CaF2 (space group Fm-3m) (+1% [111] uniaxial strain, lateral dimensions fixed) was studied in MACE-MPA-0 (machine-learned potential), where its energy relative to the unstrained cell equals 0.440 meV/atom and its uniaxial stress, positive in tension equals 0.993 GPa.

CoRhMnGe (space group F-43m) (uniaxial [111] strain of +2%) was studied in PET-OMat-S (machine-learned potential), where its energy relative to the unstrained cell equals 3.495 meV/atom and its uniaxial stress, positive in tension equals 4.199 GPa.